Simulation summary

At the MACE-MPA-0 (machine-learned potential) level, CdPtAu6 (I4/mmm) shows a second-order elastic constant C44 of 32.91 GPa, a Poisson's ratio (Voigt–Reuss–Hill average) of 0.413, an isotropic aggregate VP of 3.107 km/s, a polycrystalline transverse sound velocity of 1.195 km/s and a θD from elastic constants of 154.0 K. At the PBE0@PBE level, MgHg7O8 (Cm) shows a calculated electronic band gap of 1.53 eV. At the PET-MAD-S 1.6+D3(BJ) (machine-learned potential) level, InBiSb2S3Te3 (Pm) shows an E_f of -0.34 eV/atom. At the DFT-PBEsol level, Ti5VAg8 (Cmmm) (-2.4% biaxial strain in the (001) plane) (remark: not the ground state) shows a D(E) averaged from about 0.4 eV below to about 0.4 eV above EF of 0.708 states/eV per atom, a near-EF spin polarization of 14.15 %, a highest spin moment of any atom of 1.792 μB, a strain energy Es of 17.70 meV per atom and a mean in-plane stress σ∥ (positive = tensile) of -7.687 GPa.